Simulation summary

According to OFR2, the (010) surface of Al5 Co6 Ga1 (#65) (slab thickness = 12.0 Å) (remark: doubtful: it includes the strain energy of another functional's geometry) has a surface energy σ of 2.3 J/m^2.
According to r2SCAN, the (100) surface of Ir5 Ru4 V4 (#87) (slab thickness = 4.8 Å) (remark: doubtful: it includes the strain energy of another functional's geometry) has a surface energy σ of 3.2 J/m^2.
At the PBEsol level, the (010) surface of KSr2RuO5 (Immm) (6.1 Å film) (remark: not the ground state) shows a surface energy σ of 0.9 J/m^2.
At the LDA level, the (110) surface of MgCu2SiS2Se2 (Fmm2) (13.8 Å film) (remark: doubtful: it includes the strain energy of another functional's geometry) shows a surface energy σ of 0.9 J/m^2.
According to PBEsol, the (101) surface of Ca1 Zn5 Zr4 (#123) (slab thickness = 9.9 Å) has a surface energy σ of 1.7 J/m^2.
At the r2SCAN level, the (100) surface of Ta2Au (Fmmm) (9.1 Å film) shows a surface energy σ of 2.5 J/m^2.
At the MACE-MPA-0 (machine-learned potential) level, the (010) surface of Ge1 Li2 O4 Zn1 (#31) (slab thickness = 11.0 Å) shows a surface energy σ of 0.5 J/m^2.
According to vdW-DF3-opt1, the (100) surface of K1 S1 Tl1 (#11) (slab thickness = 5.6 Å) (remark: doubtful: it includes the strain energy of another functional's geometry) has a surface energy σ of 0.3 J/m^2.
According to HISS, the (010) surface of Co1 Ga2 Mg1 (#14) (slab thickness = 3.6 Å) (remark: doubtful: it includes the strain energy of another functional's geometry) has a surface energy σ of 1.3 J/m^2.
At the HSE06 level, the (112̄0) surface of Cd3 Mg2 S1 Te4 (#160) (slab thickness = 6.7 Å) shows a surface energy σ of 0.3 J/m^2.
At the r2SCAN+rVV10 level, the (110) surface of CaF2-type FeSi₂ (slab thickness = 5.7 Å) (remark: doubtful: it includes the strain energy of another functional's geometry) shows a surface energy σ of 1.9 J/m^2.
According to SevenNet-l3i5 (machine-learned potential), the (100) surface of AgCu2PSe4 (I-42m) (5.7 Å film) has a surface energy σ of 0.3 J/m^2.
At the PET-OMat-S (machine-learned potential) level, the (001) surface of Ba1 Cu2 Hf1 Se4 (#23) (slab thickness = 4.2 Å) shows a surface energy σ of 0.2 J/m^2.
At the PBEsol level, the (101̄0) surface of Mn2 O6 Ti1 (#162) (slab thickness = 4.1 Å) (remark: not the ground state; doubtful) shows a surface energy σ of 2.1 J/m^2.
At the PBEsol level, the (001) surface of Al5 V4 (#139) (slab thickness = 5.3 Å) shows a surface energy σ of 1.9 J/m^2.
At the LDA level, the (110) surface of Ag1 Au1 Mg2 (#225) (slab thickness = 9.2 Å) (remark: doubtful: it includes the strain energy of another functional's geometry) shows a surface energy σ of 1.2 J/m^2.
According to r2SCAN+rVV10+SOC, the (0001) surface of Bi2 N1 Ti6 (#164) (slab thickness = 14.4 Å) has a surface energy σ of 1.7 J/m^2.
At the r2SCAN+rVV10 level, the (001) surface of Cd1 F4 Rb2 (#139) (slab thickness = 6.9 Å) shows a surface energy σ of 0.3 J/m^2.
At the mBEEF level, the (100) surface of Al5P2Sb3 (I-4m2) (8.3 Å film) (remark: doubtful: it includes the strain energy of another functional's geometry) shows a surface energy σ of 0.7 J/m^2.
According to PET-OMat-S (machine-learned potential), the (001) surface of O6 Rh2 W1 (#136) (slab thickness = 4.5 Å) has a surface energy σ of 1.8 J/m^2.
According to SevenNet-0 (machine-learned potential), the (110) surface of C2 Cr3 (#63) (slab thickness = 10.7 Å) has a surface energy σ of 2.6 J/m^2.
At the r2SCAN+SOC level, the (100) surface of Cs2AgCuBr6 (I4/mmm) (14.8 Å film) shows a surface energy σ of 0.2 J/m^2.
At the HSE06 level, the (10-10) surface of SrAl (P63/mmc) (3.9 Å film) (remark: doubtful: it includes the strain energy of another functional's geometry) shows a surface energy σ of 0.8 J/m^2.
At the r2SCAN+rVV10 level, the (100) surface of As1 Ir1 Zr1 (#44) (slab thickness = 8.3 Å) (remark: doubtful: it includes the strain energy of another functional's geometry) shows a surface energy σ of 2.0 J/m^2.